Simulation summary

Compound	Space group	Method	Density of states within about 0.2 eV of the Fermi level [states/eV per atom]
ZrV3C2N2	Pmmm	r2SCAN	0.579
Zr3NiPdCuAl3	P-6	vdW-DF-C09	0.610